DFT results

Crystal & Symmetry & Functional & Mean nearest-neighbour (NN) distance of zirconium for a coordination number of 14 [angstrom] \\
\hline
Zr2TiMoZn2 & Cmmm & r2SCAN meta-GGA & 3.047 \\
Au4 Nb1 Ta2 Zr3 & Amm2, No. 38 & r2SCAN meta-GGA & 3.118 \\